First-principles data

## H adatom on Rh(111) precovered with 11.9 O atoms per nm², slab area 1.01 × 10⁻¹⁴ cm² per cell
rev-vdW-DF2 results
shortest interfacial H–Rh bond, adsorbate H to surface Rh: 1.80 Å